First-principles data

We ran LAK on r2SCAN geometries on an In atom (bonded to 5 O; to 6 O without the defect; 2.41 Å from the defect) at an O vacancy (charge +2; the missing O was bonded to 4 In; nearest metals In at 2.3 Å, In at 2.4 Å, In at 2.5 Å, In at 2.8 Å and Zn at 3.4 Å) in amorphous In-Zn oxide (In:Zn = 2:1) (remark: such values missed their lab check, which had only other elements; a learned potential made the glass; the sign means little, as η is near 1) and found that its ¹¹⁵In nuclear quadrupole coupling constant (C_Q) is 180 MHz.
When an In atom (bonded to 6 O; to 5 O without the defect; 3.99 Å from the defect) at an O vacancy holding one H (charge -1; as H on metal; the missing O was bonded to 3 In and 1 Ga; nearest metals In at 2.1 Å, In at 2.2 Å, Ga at 2.5 Å, In at 2.7 Å and In at 3.6 Å) in indium gallium oxide (amorphous, 3 In per 1 Ga) is calculated with DFT-r2SCAN (remark: such values missed their lab check, which had only other elements; a learned potential made the glass; it may ionize in a larger cell; metals trap two of the electrons, and in HSE06 such forms are almost never as stable as charge +1), the ¹¹⁵In nuclear quadrupole coupling constant (C_Q) is -217 MHz and the η_Q is 0.52.
We ran DFT-r2SCAN on an In atom (bonded to 6 O; 2.70 Å from the defect) at interstitial H (charge +1; as a hydroxyl; nearest metals Ga at 2.4 Å, Ga at 2.6 Å, In at 2.7 Å, Ga at 2.8 Å and Ga at 3.0 Å) in a-InGaZnO (In:Ga:Zn = 2:3:1) (remark: such values missed their lab check, which had only other elements; a learned potential made the glass) and found that its ¹¹⁵In nuclear quadrupole coupling constant (C_Q) is -187 MHz and its η_Q is 0.71.
We ran HSE06 on r2SCAN geometries on an In atom (bonded to 5 O; 3.78 Å from the defect) at an O vacancy holding one H (charge +1; as H on metal; the missing O was bonded to 4 In; nearest metals In at 2.0 Å, In at 2.4 Å, In at 2.5 Å, In at 2.7 Å and Zn at 3.1 Å) in amorphous In-Zn oxide (In:Zn = 5:1) (remark: such values missed their lab check, which had only other elements; a learned potential made the glass) and found that its ¹¹⁵In nuclear quadrupole coupling constant (C_Q) is -127 MHz.
We ran DFT-r2SCAN on an In atom (bonded to 6 O; 2.97 Å from the defect) at interstitial H (charge -1; as H on metal; nearest metals Ga at 1.8 Å, In at 1.9 Å, In at 3.0 Å, In at 3.6 Å and In at 3.7 Å) in indium gallium oxide (amorphous, 1 In per 1 Ga) (remark: such values missed their lab check, which had only other elements; a learned potential made the glass; usually not the lowest form at this charge; includes a lasting rearrangement of the glass) and found that its ¹¹⁵In nuclear quadrupole coupling constant (C_Q) is 247 MHz and its η_Q is 0.71.
We ran DFT-r2SCAN on an In atom (bonded to 5 O; 3.95 Å from the defect) at interstitial H (charge -1; as a hydroxyl; nearest metals Ga at 2.3 Å, Ga at 2.4 Å, In at 2.6 Å, In at 2.8 Å and Ga at 3.0 Å) in indium gallium oxide (amorphous, 2 In per 1 Ga) (remark: such values missed their lab check, which had only other elements; a learned potential made the glass; it may ionize in a larger cell; metals trap two of the electrons, and in HSE06 such forms are almost never as stable as charge +1; includes a lasting rearrangement of the glass; the sign means little, as η is near 1) and found that its ¹¹⁵In nuclear quadrupole coupling constant (C_Q) is -348 MHz and its η_Q is 0.90.
When an In atom (bonded to 4 O at 2.06 to 2.11 Å) in amorphous In-Ga-Zn oxide (In:Ga:Zn = 3:1:1) (defect-free, quenched sample 8) is calculated with r2SCAN with semicore states (remark: such values missed their lab check, which had only other elements; a learned potential made the glass), the ¹¹⁵In nuclear quadrupole coupling constant (C_Q) is -118 MHz.
We ran r2SCAN with semicore states on an In atom (bonded to 6 O at 2.06 to 2.51 Å) in a-InGaZnO (In:Ga:Zn = 3:2:1) (defect-free, quenched sample 5) (remark: such values missed their lab check, which had only other elements; a learned potential made the glass) and found that its ¹¹⁵In nuclear quadrupole coupling constant (C_Q) is -235 MHz.
We ran LAK on r2SCAN geometries on an In atom (bonded to 5 O; to 6 O without the defect; 2.05 Å from the defect) at an O vacancy (charge +2; the missing O was bonded to 1 In and 2 Ga; nearest metals In at 2.1 Å, Ga at 2.2 Å, Ga at 2.4 Å, Ga at 3.0 Å and Ga at 3.7 Å) in amorphous In-Ga oxide (In:Ga = 1:2) (remark: such values missed their lab check, which had only other elements; a learned potential made the glass; includes a lasting rearrangement of the glass) and found that its ¹¹⁵In nuclear quadrupole coupling constant (C_Q) is 289 MHz.
We ran LAK on r2SCAN geometries on an In atom (bonded to 6 O at 2.09 to 2.54 Å) (the lower in coupling of 2 such) in a-In2O3 (defect-free, quenched sample 5) (remark: such values missed their lab check, which had only other elements; a learned potential made the glass) and found that its ¹¹⁵In nuclear quadrupole coupling constant (C_Q) is 164 MHz.